Calculated properties

trigonal Cd<sub>3</sub>Hg<sub>3</sub>S<sub>2</sub>Se<sub>4</sub> (P3m1), neutral V<sub>Hg</sub> (site 2 of 3), cell size N<sub>atoms</sub> = 36 by r2SCAN meta-GGA (remark: doubtful) => net magnetic moment of the simulation cell (spin only) 0.441 μB, maximum spin magnetic moment on a single atom 0.068 μB
monoclinic C<sub>2</sub>N<sub>3</sub>Ti<sub>5</sub> (C2/m), B<sub>N</sub> (site 1 of 2), 16.7% B substitution by GGA-PBEsol => density of states N(E) averaged over approximately E<sub>F</sub> ± 0.4 eV 0.305 states/eV per atom
tetragonal ordered Hf<sub>0.5</sub>Zr<sub>0.5</sub>SiO<sub>4</sub> (I-4m2), neutral Li<sub>i</sub>, 36-atom host supercell, chemical potentials taken from the elemental phases by PET-OMat-S (machine-learned potential) => formation energy E<sub>f</sub> -0.6 eV
TiAl (P-6m2), (11-20) surface, 7.1 Å film by MACE-MPA-0 (machine-learned potential) => E<sub>surf</sub> 1.6 J/m²
orthorhombic ordered Hf<sub>2.5</sub>Zr<sub>0.5</sub>CN<sub>2</sub> (Cmmm) by GGA-PBE (remark: doubtful) => density of states N(E) averaged over approximately E<sub>F</sub> ± 0.4 eV 0.229 states/eV per atom
orthorhombic N<sub>5</sub>Ta<sub>3</sub> (Cmcm), (0 0 1) surface plane, slab thickness = 5.1 Å by HSE06@PBE => theoretical band gap E<sub>g</sub> 1.8 eV
orthorhombic CN<sub>4</sub>Si<sub>2</sub> (Aea2) by r2SCAN meta-GGA => theoretical minimum vertical band gap 4.921 eV
tetragonal Ge<sub>4</sub>PbSi<sub>2</sub>Sn (I-4), neutral Si<sub>i</sub>, cell size N<sub>atoms</sub> = 32 by GGA-PBE => theoretical ε(lowest unoccupied) − ε(highest occupied) 0.000 eV
cubic CuNi<sub>2</sub>Zn (Fm-3m) by DFT-LDA (remark: doubtful) => density of states N(E) averaged over approximately E<sub>F</sub> ± 0.2 eV 0.265 states/eV per atom
galena (PbS) (Fm-3m), neutral S<sub>Pb</sub>, 32-atom host supercell, S-rich regime by r²SCAN+rVV10 => formation energy E<sub>f</sub> 1.6 eV
zinc-blende InP (F-43m) by SevenNet-0 (machine-learned potential) => K<sub>0</sub> 58 GPa [experimental value: bulk modulus = 71 GPa (cubic)]
cubic ordered Sn<sub>0.125</sub>Si<sub>0.375</sub>Ge<sub>0.5</sub> (P-43m), neutral V<sub>Sn</sub>, 32-atom host supercell, chemical potentials taken from the elemental phases by r2SCAN meta-GGA => formation energy E<sub>f</sub> 2.9 eV
Co3NiSi8 (I4/mmm), Ge substituting for Si, 12.5% Ge by GGA-PBEsol => lattice constant a 5.362 Å, unit-cell parameter c 10.68 Å, mean distance between the dopant and its 4 nearest neighbours 2.351 Å, volumetric strain based on volume per atom 1.806 %
hcp Ni (P63/mmc), (11-20) surface, 7.5 Å film by GGA-PBE => spin polarisation near the Fermi level -81.76 %, maximum spin magnetic moment on a single atom 0.771 μB
rock-salt ClRb (Fm-3m), (0 0 1) surface plane, slab thickness = 13.4 Å by GGA-PBE => E<sub>vac</sub> − E<sub>VBM</sub> 6.0 eV
AuGa<sub>2</sub>, film with its surfaces parallel to the (111) planes, ~7 Å thick, outermost Ga replaced by Ge by r2SCAN meta-GGA => density of states N(E) averaged over approximately E<sub>F</sub> ± 0.2 eV 0.454 states/eV per atom
ScTi2Ru3 (P-3m1) by GGA-PBE (remark: doubtful: it includes the strain energy of another functional's geometry) => enthalpy of formation -0.7 eV atom⁻¹
CsCl-type CsI (Pm-3m), (110) surface, 15.9 Å film by rSCAN (remark: doubtful: it includes the strain energy of another functional's geometry) => E<sub>surf</sub> 0.1 J/m²
rhombohedral BiLi<sub>2</sub>NbO<sub>6</sub> (R-3) by r2SCAN meta-GGA => enthalpy of formation -2.0 eV atom⁻¹
CoRh, film with its surfaces parallel to the (001) planes, film thickness ca. 8 Å, Miller–Bravais indices {10-11} in the hexagonal parent, Pt substitution at the outermost Co positions by GGA-PBE => net spin moment 0.7 μ_B/atom
rhombohedral ordered Al<sub>0.5</sub>In<sub>0.5</sub>GaO<sub>3</sub> (R3) by PBE+D3(BJ) (remark: doubtful: it includes the strain energy of another functional's geometry) => enthalpy of formation -2.1 eV atom⁻¹
ordered Al<sub>0.5</sub>Ga<sub>0.5</sub>Se, nanosheet by PBE0@PBE (remark: doubtful) => E<sub>vac</sub> − E<sub>CBM</sub> 3.1 eV
β-cristobalite SiO2 (I-42d) by r2SCAN meta-GGA => lattice constant a 4.963 Å, unit-cell parameter c 7.324 Å, ρ<sub>calc</sub> 2.212 g/cm3, avg. NN distance r<sub>NN</sub> 1.613 Å, smallest interatomic separation 1.613 Å [experimental value: a = 5.07, c = 7.17 Å (β-cristobalite); SiO2 (γ-tridymite (orthorhombic)): density = 2.26 g/cm³ (293 K)]
monoclinic ordered SnS<sub>0.5</sub>Se<sub>1.5</sub> (Cm) by r²SCAN+D3(BJ) (remark: doubtful) => hole effective mass m<sub>h</sub>* harmonically averaged over directions 0.495 m0